Calculated properties

zinc blende gallium phosphide [F-43m], H interstitial next to a Cd-for-Ga substitution, charge -1, spin 1/2, about C3v symmetry, nucleus: Cd with 4 P at 2.50 to 2.68 Å, part of the defect, 4.18 Å from the atom with the most spin / PBEsol on HSE06 geometries (remark: this charge is never the stable one; the isotropic part lacks core polarization) / isotropic hyperfine parameter a(¹¹¹Cd): -1078 MHz / axial hyperfine parameter b of ¹¹¹Cd (defined by A∥ = a + 2b): -48.6 MHz
alpha-quartz silica, Cd-for-Si substitution, charge +2, spin 2, about C2 symmetry, nucleus: Cd with 4 O at 2.12 to 2.13 Å, part of the defect, 2.12 Å from the atom with the most spin / PBEsol on HSE06 geometries (remark: a lower, rearranged state exists; the ground state is unsure; the isotropic part lacks core polarization) / isotropic hyperfine parameter a(¹¹¹Cd): 121 MHz / axial hyperfine parameter b of ¹¹¹Cd (defined by A∥ = a + 2b): 4.94 MHz
wurtzite GaN [P63mc], Cd on Ga's site next to Mn on Ga's site, charge -1, spin 2, about Cs symmetry, nucleus: Cd with 4 N at 2.17 to 2.22 Å, part of the defect, 3.1 Å from the atom with the most spin / DD-PBE0 on HSE06 geometries (remark: the isotropic part lacks core polarization) / isotropic hyperfine parameter a(¹¹¹Cd): -13.9 MHz / axial hyperfine parameter b of ¹¹¹Cd (defined by A∥ = a + 2b): 0.30 MHz